First-principles data

LDA gives BaSi2 in P4332 (+2% biaxial strain in the (111) plane) a calculated E_g of 0.0 eV. As measured, unstrained BaSi2 (orthorhombic) has a band gap of 1.3 eV (polycrystal, resistivity vs temperature).